Simulation summary

Q: What does r2SCAN+rVV10 give for a Zr atom (in a molecule with no bond to the surface; bonded to 4 N) of intact adsorbed Zr(NMe2)4 on α-cristobalite SiO₂(101) surface with 2.4 OSi(CH3)3 and 2.4 OH groups per nm² (adsorbate coverage of 0.61 per nm²) (remark: one of several forms of this termination)?
A: The smallest bonded Zr–N distance is 2.06 Å, the distance from Zr to its farthest bonded N neighbor is 2.07 Å and the vertical position with respect to the top non-H surface atom prior to adsorption is 1.3 Å.